First-principles data

[DFT-PBEsol] orthorhombic titanium monosilicide (TiSi) (Cmmm, orthorhombic): electronic density of states near the Fermi level (within about 0.2 eV) = 0.537 states/eV per atom, average Fermi velocity = 4.358 10⁵ m/s
[evGW0@r2SCAN] orthorhombic MgSO (Imm2, orthorhombic): calculated minimum direct energy gap = 4.172 eV